compound & symmetry & case & theory & DOS near E$_{F}$ (about ±0.4 eV) [states/eV per atom] \\
\hline
Mo3Cr & P4/mmm & Nb substituting for Mo (14-fold site), 1 in 24 & r2SCAN+SOC & 0.619 \\